Calculated properties

Cs₂KVF₆(011̄2) slab in No. 166, KVF₄-terminated, with F beneath, from the bulk band edges by HSE06 hybrid DFT => electron affinity 1.4 eV
rutile NbO₂(001) slab, NbO₂-terminated, with NbO₂ beneath by r2SCAN meta-GGA => outer atoms move out from slab middle (Nb) -0.29 Å, outer atoms move out from slab middle (O) 0.02 Å
SrRuO3 in C2221, (001) surface, ending in half a plane of O over Ru by r2SCAN meta-GGA => work function 4.9 eV [experiment: SrRuO3 (Pnma): work function = 4.95 eV]
Mg2Al4Si5O18 in Cccm, Al and Si on each other's sites, charge: 0 by r2SCAN meta-GGA => energy to exchange two nearby atoms 0.79 eV
MgVO₃(101) slab in No. 63, MgVO₃-terminated, with MgVO₃ beneath, from the bulk band edges by HSE06 hybrid DFT => ionization potential 6.1 eV
Ba₂Zn₂Bi₂O in No. 194, neutral Zn-site vacancy, Zn-rich by r²SCAN+rVV10 => unrelaxed formation energy 1.63 eV
TiAl₁₋ₓGaₓ (x = 0.25) in No. 123, randomly mixed alloy by r2SCAN meta-GGA => mean sizes of spin moments in atomic spheres (Ti) 0.22 μB
CeMgGa in P-62m, (10-10) surface, ending in Ce over Ga by r2SCAN meta-GGA => surface energy 1.1 J/m²
AgZn₂GaO₄ in No. 121, N incorporated on the O sublattice by DD-RSH-CAM => transition level above valence band (+1/0) 0.13 eV, transition level below conduction band (+1/0) 2.59 eV, transition level above valence band (0/-1) 2.47 eV, transition level below conduction band (0/-1) 0.25 eV
RbC4N5 in P21/c, self-trapped hole by r2SCAN meta-GGA => trapping energy 0.57 eV, level above valence band 1.53 eV, distortion energy 0.96 eV, hopping barrier 0.22 eV
C₂₄H₂₂Na₂O₁₂P₄(010) slab in No. 2, O-terminated, with H, H, C (out of CO) and O beneath, from the bulk band edges by r²SCAN+rVV10 => ionization potential 6.7 eV
Ba₃ZnON₂(110) slab in No. 123, Ba₃ZnON₂-terminated, with Ba₃ZnON₂ beneath, from the bulk band edges by HSE06 hybrid DFT => electron affinity 1.8 eV
ordered Ta₀.₂Nb₀.₈C in No. 71 by r2SCAN meta-GGA => formation energy -0.6 eV per atom
Ag₂HgSiS₄(110) slab in No. 121, terminated by half a plane of Ag, with S beneath, from the bulk band edges by HSE06 hybrid DFT => electron affinity 5.3 eV
BaMg2P2 in P-3m1, Ba on Mg's site by r²SCAN+rVV10 with HSE06 band edges => transition level above valence band (+1/0) 0.10 eV, transition level below conduction band (+1/0) 1.68 eV
Zr₂Ni₂GaBi(112) slab in No. 122, Zr-terminated, with Zr and 2 Ni beneath by r2SCAN meta-GGA => work function 3.2 eV
CaCrNiAs₂(001) slab in No. 119, terminated by half a plane of Ca, with As beneath by r2SCAN meta-GGA => work function 2.1 eV
cubic BAs, defect pair of C incorporated on the As sublattice and an As-on-B antisite defect by HSE06 hybrid DFT (remark: As_B–C_As(+1) can rearrange into a lower defect; As_B–C_As can rearrange into a lower defect; shallow levels aren't counted) => highest stable charge 1 e
NbS₄ in No. 15, Nb-site vacancy, in the growth that favours it most by r²SCAN+rVV10 with HSE06 band edges (remark: further charges may be stable; From another starting structure this defect rearranged the whole cell, so a lower form exists, its energies are upper limits, and its levels may be wrong) => formation energy with Fermi level in mid gap 1.20 eV
CuₓAg₁₋ₓInTe₂ (x = 0.75) in No. 122, randomly mixed alloy by HSE06 hybrid DFT => calculated band gap 1.0 eV
ordered In₀.₅Al₀.₅P in No. 115, Ce incorporated on the In sublattice by r²SCAN with HSE06 band edges => transition level above valence band (+1/0) 0.40 eV, transition level below conduction band (+1/0) 1.88 eV
defect chalcopyrite CdGa₂Se₄(112) slab in No. 82, Se-terminated, with 0.5 Se (out of 2 Se) and Se beneath, from the bulk band edges by HSE06 hybrid DFT => electron affinity 4.6 eV
MgGaO(BO3) in Pnma, (210) surface, ending in 4 O over B by r2SCAN meta-GGA => surface energy 0.9 J/m²
Ba₂Zr₇O₁₆ in No. 148, Ba-site vacancy by r²SCAN with HSE06 band edges => unpaired electrons (charge +3) 1, unpaired electrons (charge +1) 1, unpaired electrons (charge 0) 0.00, unpaired electrons (charge -2) 0.00
V₅Te₄(201̄) slab in No. 12, Te-terminated, with V beneath by r2SCAN meta-GGA => work function 4.1 eV
Cu0.75Ag0.25AlS2 in I-42d, random alloy by HSE06 hybrid DFT => calculated band gap 3.1 eV
β-Ga₂O₃, vacancy-assisted diffusion of substitutional S on O sites, neutral charge state by RPA+ on r²SCAN's orbitals (remark: this method missed its lab check) => migration barrier (along [0 1 0]) 3.53 eV
ZnBe₂S₃ in No. 43, S-site vacancy, site 16b at 0.02 0.42 0.62 by r²SCAN with HSE06 band edges => zero phonon line (electron capture at charge +2) 2.25 eV, relaxation energy (electron capture at charge +2) 0.90 eV, mean phonon energy (electron capture at charge +2) 25 meV, lower bound on the Huang Rhys factor (electron capture at charge +2) 36.0, classical barrier to nonradiative capture (electron capture at charge +2) 0.51 eV, emission peak if radiative (electron capture at charge +2) 1.35 eV
GaₓIn₁₋ₓTaO₄ (x = 0.75) in No. 13, randomly mixed alloy by HSE06 hybrid DFT => calculated band gap 5.2 eV
ordered Cd₀.₂₅Zn₀.₇₅Se in No. 115, Se-site vacancy, site 2g at 0 0.5 0.14 by r²SCAN+rVV10 with HSE06 band edges (remark: further charges may be stable) => transition level above valence band (+2/0) 0.70 eV, transition level below conduction band (+2/0) 1.40 eV
cubic ZnTe, defect pair of a Te-site vacancy and N incorporated on the Te sublattice by HSE06 hybrid DFT (remark: the host may rearrange around N_Te–v_Te(-1); N_Te–v_Te can rearrange into a lower defect; v_Te can rearrange into a lower defect) => binding energy (positive if they attract) (N_Te(-1) + v_Te(0) → N_Te–v_Te(-1)) 0.34 eV
LaF₃ in No. 165, migration of the La vacancy, ion charge: 3, path: the easiest by r²SCAN on a learned potential's paths => migration barrier 2.20 eV